DFT results

Task: estimate the HSE result for C$_{14}$H$_{19}$NO$_3$S (space group P$\bar{1}$).
Answer: theoretical direct band gap 4.89 eV and theoretical band gap including spin-orbit coupling 4.89 eV

Task: estimate the HSE result for Nb2TeO8 (space group C2/m).
Answer: theoretical direct band gap 3.99 eV, theoretical band gap including spin-orbit coupling 3.91 eV and theoretical E$_g$^dir (with SOC) 3.99 eV

Q: What does r²SCAN give for Ni1 Pt3 Se6 Tl2 (space group P$\bar{3}$m1)?
A: The theoretical direct band gap is 0.19 eV and the theoretical band gap including spin-orbit coupling is 0.00 eV.

Q: What does HSE give for In2AlP3 (space group I-4m2)?
A: The theoretical direct band gap is 2.10 eV and the theoretical band gap including spin-orbit coupling is 2.08 eV.

Task: estimate the r2SCAN+rVV10 result for BaCuCmSe$_3$ (space group Cmcm).
Answer: theoretical direct band gap 1.55 eV

Q: What does HSE give for Br10 La6 Mn1 (space group P$\bar{1}$)?
A: The theoretical direct band gap is 0.94 eV.

Q: What does r2SCAN+U give for Br6 Ga1 Pu1 Rb2 (space group P2$_1$/c)?
A: The theoretical direct band gap is 1.88 eV and the theoretical band gap including spin-orbit coupling is 1.76 eV.

Task: estimate the HSE result for YHBrCl (space group R3m).
Answer: theoretical direct band gap 4.99 eV and theoretical band gap including spin-orbit coupling 4.93 eV

Task: estimate the HSE result for CuNi2(SeO3)2Cl2 (space group C2/m).
Answer: theoretical direct band gap 3.62 eV

Q: What does r²SCAN give for Cr1 Mo1 N4 Rb2 (space group R3)?
A: The theoretical direct band gap is 0.61 eV.

Q: What does HSE give for silicon dichloride (space group Pnma)?
A: The theoretical direct band gap is 2.85 eV and the theoretical band gap including spin-orbit coupling is 2.77 eV.

Task: estimate the r²SCAN result for Ba4 Mo2 Na2 O11 (space group Amm2).
Answer: theoretical direct band gap 3.10 eV